First-principles data

AlLaSc₂O₆ [#146] was studied in PBE, where its lattice parameter a equals 5.423 Å, its cell parameter along the c axis equals 14.44 Å, its mass density equals 4.765 g/cm3, its mean NN distance equals 2.034 Å, its smallest first-neighbour distance of aluminum equals 1.971 Å and its longest Al–X distance (X = first-shell neighbor) equals 2.011 Å.